Computed values

compound & functional & Ti-C distance in the transition state (breaking bond) [Å] & magnitude of the transition state's imaginary frequency (rigid slab) [cm-1] & net Bader charge on the adsorbate in the transition state [e] & zero-point correction to the forward barrier [eV] \\
\hline
reaction Ti(cyclo[CCHCHCHCH])(Cp)* → Ti(Cp)* + cyclo[CCHCHCHCH]* on Al-terminated Al3Ti(110) & rev-vdW-DF2 & 3.30 & 83 & -0.94 & -0.03 \\
reaction Ti(CH3)2(Cp)* → Ti(CH3)(Cp)* + CH3* on Si-terminated C49-TiSi2(021) (axes a < c < b) & rev-vdW-DF2 & 2.75 & 45 & -0.08 & 0.04 \\